Calculated properties

According to LDA, PbCdBr2I2 (C2/m) (remark: without LO-TO splitting) has a highest Γ-point phonon frequency of 142 cm-1.
At the r²SCAN level, chalcopyrite CuGaTe2 (+2% uniaxial strain along [100]) (remark: without LO-TO splitting) shows a highest Γ-point phonon frequency of 203 cm-1.
According to PET-OMat-S (machine-learned potential), TiCrRu5Ir (Amm2) (at 12 GPa) (remark: without LO-TO splitting) has a highest Γ-point phonon frequency of 255 cm-1.
At the vdW-DF3-opt1 level, Nb2Pb (I4/mmm) (remark: without LO-TO splitting) shows a highest Γ-point phonon frequency of 204 cm-1.
At the BLYP level, NiAlP (F-43m) (remark: without LO-TO splitting) shows a highest Γ-point phonon frequency of 280 cm-1.
According to r2SCAN+D3(BJ)-ATM, Li5AgH4At2 (C222) (remark: without LO-TO splitting) has a highest Γ-point phonon frequency of 906 cm-1.
At the rVV10 level, Sn2TiSiO6 (R3) (on the lattice of Sn2HfSiO6) (remark: without LO-TO splitting) shows a highest Γ-point phonon frequency of 655 cm-1.
At the PBEsol level, GaAl2P3 (Imm2) (remark: without LO-TO splitting) shows a highest Γ-point phonon frequency of 440 cm-1.
According to PBEsol, Ta2WTiC4 (Cmmm) (remark: without LO-TO splitting) has a highest Γ-point phonon frequency of 747 cm-1.
According to HSE06, Sc2Co3Ga (R-3m) (at 10 GPa) (remark: without LO-TO splitting) has a highest Γ-point phonon frequency of 405 cm-1.
At the HSE06 level, CaAg2In (P4/mmm) (remark: without LO-TO splitting) shows a highest Γ-point phonon frequency of 189 cm-1.
At the PET-OMAD-S (machine-learned potential) level, ScAl5N6 (P31m) (remark: without LO-TO splitting) shows a highest Γ-point phonon frequency of 742 cm-1.
At the PBEsol level, ZnAl2Se4 (P-42m) (remark: without LO-TO splitting) shows a highest Γ-point phonon frequency of 403 cm-1.
At the PBEsol level, TaNbSiC3 (P3m1) (remark: without LO-TO splitting) shows a highest Γ-point phonon frequency of 718 cm-1.
According to r²SCAN, SbTaO4 (I41/a) (remark: without LO-TO splitting) has a highest Γ-point phonon frequency of 790 cm-1.
At the PET-MAD-S 1.6 (machine-learned potential) level, Ga2Al3As3Sb2 (Imm2) (remark: without LO-TO splitting) shows a highest Γ-point phonon frequency of 368 cm-1.